According to r2SCAN, Ir4Ti4Zr5(1 0 1) surface (I4/m, tetragonal) (11.9 Å slab) has a mean NN distance of 2.579 Å, a slab thickness between the outermost nuclei of 10.74 Å and a minimum distance between any two atoms of 2.433 Å.
At the r2SCAN+rVV10+SOC level, SSbSc2(10-10) surface (R-3m, rhombohedral) (9.9 Å slab) (remark: doubtful: it includes the strain energy of another functional's geometry) shows a γ_surf of 1.31 J/m^2.
Measurements on AgIn2 (I4/mcm) find a = 6.87, c = 5.6 Å (γ, CuAl2 type (C16)). At the r2SCAN level, phi-AgIn2 (I4/mcm) shows a lattice parameter along the a axis of 6.857 Å and a c lattice constant of 5.741 Å.
According to PBEsol, Nb8Ta3 (C2/m, monoclinic) has a DOS within ~0.4 eV of EF of 1.375 states/eV per atom.